barium-doped Hf0.5Zr0.5O2 in the polar Pca2_1 phase, Ba on 3.12% of cation sites with compensating V_O on 1.56% of O sites, (001) thin film under +3% biaxial strain, one quasirandom Zr16Hf15BaO63 supercell by LDA (remark: not checked against measurements) → a-axis lattice constant 5.374 Å, cell parameter b 5.149 Å, lattice constant c 4.948 Å
polar orthorhombic (Pca21) Hf0.5Zr0.5O2 with Sr on 3.12% of the cation sites and compensating vacancies on 1.56% of the O sites, stress-free, one quasi-random Zr16Hf15SrO63 cell by r2SCAN+rVV10 (remark: not checked against measurements) → a-axis lattice constant 5.262 Å, cell parameter b 5.046 Å, lattice constant c 5.087 Å
L12 TaRh3 by RPBE → cell parameter a 3.914 Å [measured: a = 3.86 Å (L1_2)]
layered hexagonal AlN co-doped with 25 cat% Mg and 12.5 cat% Ta, held flat, film constrained in plane to the (0001) net of the wurtzite phase, equibiaxial strain 0%, alloy modeled by one Al30Mg12Ta6N48 SQS by PBEsol (remark: not checked against measurements) → a-axis lattice constant 3.226 Å, lattice constant c 4.457 Å
rutile TiO2 codoped with 4 Sc_Ti and 4 Ta_Ti per 8 f.u., lowest-energy config. found, stress = 0, SG P-421m, ideal rutile axes a ≤ b by r2SCAN+rVV10 (remark: not checked against measurements) → a-axis lattice constant 4.739 Å, unit-cell edge length b 4.739 Å, lattice parameter c 3.143 Å, V/f.u. 35.30 Å^3
layered hexagonal (held flat) Al0.67Sc0.33N with Be on 12.5% of the cation sites and compensating vacancies on 4.17% of the N sites, stress-free, one quasi-random Al26Sc16Be6N46 cell by r2SCAN+rVV10 (remark: not checked against measurements) → a-axis lattice constant 3.405 Å, lattice constant c 4.303 Å
wurtzite-type ZnO containing Al at 8.33% of cation sites and charge-balancing cation vacancies at 4.17% of cation sites, fully relaxed, single Zn42Al4O48 SQS by r2SCAN+rVV10 (remark: not checked against measurements) → a-axis lattice constant 3.215 Å, lattice constant c 5.150 Å
hexagonal wurtzite Al0.75Sc0.25N with 4.17% anion-site P doping, fully relaxed, single Al36Sc12P2N46 SQS by HSE06 (remark: not checked against measurements) → a-axis lattice constant 3.254 Å, lattice constant c 5.031 Å
planar-constrained layered hexagonal phase of GaN with 2.08% of the cations replaced by Be and 2.08% of the anions by O, fully relaxed, single Ga47BeN47O SQS by r2SCAN+rVV10 (remark: not checked against measurements) → a-axis lattice constant 3.289 Å, lattice constant c 4.726 Å
PtAl2 (No. 225) by r2SCAN → cell parameter a 5.902 Å [measured: a = 5.91 Å (fluorite, 298 K)]
magnesium-doped HfO2 in the polar Pca2_1 phase, Mg on 3.12% of cation sites with compensating V_O on 1.56% of O sites, (111) thin film under +3% biaxial strain, one quasirandom Hf31MgO63 supercell by r2SCAN (remark: not checked against measurements) → a-axis lattice constant 5.326 Å, cell parameter b 5.093 Å, lattice constant c 5.111 Å
Sr-Sn co-doped wurtzite GaN with 25% Sr and 25% Sn on the cation sites, fully relaxed, single Ga24Sr12Sn12N48 SQS by HSE06 (remark: not checked against measurements) → a-axis lattice constant 3.470 Å, lattice constant c 5.512 Å
wurtzite GaN with Be on 12.5% of the cation sites and Ti on 12.5% of the cation sites, stress-free, one quasi-random Ga36Be6Ti6N48 cell by PBEsol (remark: not checked against measurements) → a-axis lattice constant 3.157 Å, lattice constant c 5.093 Å
NiAl (No. 221), at a constant hydrostatic pressure of 8 GPa by PBEsol → cell parameter a 2.824 Å [measured: NiAl (B2, Pm-3m) at ambient pressure: a = 2.881 Å]
CaSnO3 perovskite, space group Pnma, zero stress, pseudocubic axes with a ≤ b ≤ c by LDA (remark: this method missed its lab check) → a-axis lattice constant 3.902 Å, unit-cell edge length b 3.918 Å, lattice parameter c 3.918 Å, V/f.u. 59.87 Å^3
rutile modification of TiO2, (110) film strained 25% of the way to the lattice of RuO2, space group Cmm2, the ideal rutile cell's axes a ≤ b by PBEsol (remark: not checked against measurements; its symmetry isn't settled) → a-axis lattice constant 4.569 Å, unit-cell edge length b 4.569 Å, lattice parameter c 2.978 Å, V/f.u. 31.08 Å^3, maximum lattice angle deviation from 90° 0.2 deg
Li2RhIn (No. 216) by r2SCAN → cell parameter a 6.265 Å
perovskite SrTiO3, (110) film clamped to the lattice of SrVO3, space group Imm2, pseudocubic axes a ≤ b by PBEsol (remark: not checked against measurements) → a-axis lattice constant 3.881 Å, unit-cell edge length b 3.881 Å, lattice parameter c 3.811 Å, V/f.u. 57.36 Å^3, mean interoctahedral B–X–B bond angle 168.6 deg, maximum lattice angle deviation from 90° 2.1 deg
barium-doped Hf0.5Zr0.5O2 in the polar Pca2_1 phase, Ba on 6.25% of cation sites with compensating V_O on 3.12% of O sites, (111) thin film under +2% biaxial strain, one quasirandom Hf15Zr15Ba2O62 supercell by r2SCAN+rVV10 (remark: not checked against measurements; the polar phase is strongly distorted) → a-axis lattice constant 5.291 Å, cell parameter b 5.084 Å, lattice constant c 5.158 Å
yttrium-doped HfO2 in the polar Pca2_1 phase, Y on 6.25% of cation sites with compensating V_O on 1.56% of O sites, (001) thin film under +3% biaxial strain, one quasirandom Hf30Y2O63 supercell by r2SCAN+rVV10 (remark: not checked against measurements) → a-axis lattice constant 5.402 Å, cell parameter b 5.185 Å, lattice constant c 4.992 Å
wurtzite-structure GaN with 33.3% of its cation sites occupied by La, (0001) thin film under -2% biaxial strain, one quasirandom Ga32La16N48 supercell by PBEsol (remark: not checked against measurements) → a-axis lattice constant 3.362 Å, lattice constant c 5.609 Å
perovskite SrTiO3, (110) film at +1% biaxial strain, space group Cc, pseudocubic axes a ≤ b by LDA (remark: not checked against measurements) → a-axis lattice constant 3.858 Å, unit-cell edge length b 3.858 Å, lattice parameter c 3.892 Å, V/f.u. 57.94 Å^3, mean interoctahedral B–X–B bond angle 170.2 deg, maximum lattice angle deviation from 90° 1.0 deg
rock salt Al0.75Sc0.25N with Zn on 8.33% of the cation sites and Si on 8.33% of the cation sites, stress-free, one quasi-random Al28Sc12Si4Zn4N48 cell by PBEsol (remark: not checked against measurements) → a-axis lattice constant 4.180 Å
polar orthorhombic (Pca2_1) ZrO2, Si on 6.25% of cation sites, uncompensated O vacancies on 3.12% of O sites, fully relaxed, single Zr30Si2O62 SQS by LDA (remark: not checked against measurements) → a-axis lattice constant 5.200 Å, cell parameter b 4.995 Å, lattice constant c 5.000 Å